ThOs2Si2 (I4/mmm) by phonons alone in r²SCAN, at 300 K → mean free path of electrons at 300 K in r2SCAN 7.0 nm
ZrAuGa (P-6m2) by phonons alone in r²SCAN, at 300 K → mean free path of electrons at 300 K in r2SCAN 15.2 nm
α-Ta2C (P-3m1) by phonons alone in r²SCAN, at 300 K → mean free path of electrons at 300 K in r2SCAN 17.7 nm
UZr3C4 (I4/mmm) by phonons alone in r²SCAN, at 300 K → mean free path of electrons at 300 K in r2SCAN 7.7 nm